Calculated properties

V-Mo compound V3Mo, (100) slab, about 9 Å thick ({100} on the underlying cubic axes)
functional: HSE06
work function: 3.76 eV

Zr-Pd-Ag compound ZrPdAg (I4mm), (110) slab, 9.8 Å film
functional: rev-vdW-DF2
work function: 4.46 eV

Pd-Au-In compound PdAu3In2 (C2/m), (100) slab, 5.9 Å film
functional: PBEsol
remark: doubtful: the k-mesh, or the interpolation on it, may be too coarse
work function: 4.48 eV

W2Mo8Cr (C2/m), (001) surface, 13.4 Å film
functional: PBEsol
work function: 3.97 eV

ZnYPS, bromine substitutional on sulfur in a sheet, 1 in 8
functional: r²SCAN+D3(BJ)-ATM
remark: doubtful
work function: 4.60 eV

neptunium arsenide (NpAs2) (P4/nmm), (100) slab, 9.8 Å film
functional: HSE06
work function: 4.09 eV

Ca2MnI6, neutral Mn vacancy in a sheet, 36-atom cell
functional: PBEsol
work function: 6.03 eV

barium indium bismuth phosphide (Ba2In2Bi2P) (C2/m), (010) slab, 10.8 Å film
functional: HSE06
work function: 3.49 eV

Ti-Nb-In compound Ti2NbIn (P4/mmm), (110) slab, 9.4 Å film
functional: HSE06
work function: 4.48 eV

Gd-Al compound GdAl, (110) slab, about 8 Å thick, with In for the outermost Al
functional: PBEsol+SOC
work function: 3.77 eV

calcium-intercalated graphite (CaC6), (10-10) slab, 6.2 Å film
functional: HSEsol
remark: doubtful
work function: 3.33 eV

MoB, (100) film, about 8 Å thick, with W for the outermost Mo
functional: PBEsol
work function: 4.82 eV

Ti-W-Co compound Ti3WCo2 (P4/mmm), (110) slab, 8.6 Å film
functional: PBEsol
work function: 4.40 eV

Sc-Zr compound ScZr8 (P6/mmm), (10-10) slab, 22.3 Å film
functional: LDA
work function: 3.74 eV

Y-Sc-Ir compound YScIr (Pnma), (010) slab, 12.7 Å film
functional: r2SCAN
work function: 3.22 eV

hafnium copper germanide (Hf2CuGe) (P21/m), (100) slab, 9.9 Å film
functional: PBEsol
work function: 3.49 eV